Computed values

Q: What does r2SCAN meta-GGA give for Sr₂Pd₃Si₅ (Ibam)?
A: The magnetic moment per atom is 0.00 μB per atom.

Q: What does r2SCAN meta-GGA give for LiLaS₂ (P3m1)?
A: The magnetic moment per atom is 0.00 μB per atom.